Formula	Case	Method	Remark	Isotropic ¹⁹⁵Pt hyperfine coupling constant A_iso [MHz]
Si	Li_{i}-Pt_{Si}, charge -1, spin 1, about Cs symmetry, nucleus: Pt with 4 Si at 2.32 to 2.35 Å and 1 Li at 2.45 Å, part of the defect and with the most spin	DD-PBE0 on HSE06 geometries	transition-metal guests' couplings missed their lab check; the ground state is unsure; sensitive to the k-mesh; much of the isotropic part may be the PAW potential's error; rough, as it's sensitive to the k-mesh; the orbital term is left out, and may be large	2.66